crystal  case  functional  remark  interaction energy ΔE_int at 0.3 Å [eV]  interaction energy ΔE_int at 0.35 Å [eV]  interaction energy ΔE_int at 0.4 Å [eV]  interaction energy ΔE_int at 0.45 Å [eV]  interaction energy ΔE_int at 0.5 Å [eV]  interaction energy ΔE_int at 0.6 Å [eV]
isolated neutral Ca–Pt atom pair  lowest state found, referenced to the free atoms  scalar-relativistic PBE0  not checked against measurements  8880.1  5958.2  4103.0  2891.1  2090.1  1164.8